Computed values

MACE-MPA-0 (machine-learned potential) gives Co$_6$ZrSi$_6$ (P6/mmm, #191) a volume of 12.1 Å³ per atom.
r2SCAN+SOC gives NbTa$_5$ (R-3m, #166) a volume of 18.5 Å³ per atom.